At the DD-RSH-CAM level, Nb on Mo's site in ZnMo2O7 in P21 (site 2a at 0.39 0.62 0.34) (remark: further charges may be stable) shows an E(+1/0) - E_VBM of 3.31 eV, a donor ionization energy (+1/0) of 3.75 eV, an acceptor ionization energy (0/−1) of 3.58 eV and an E_CBM - E(0/−1) of 3.48 eV.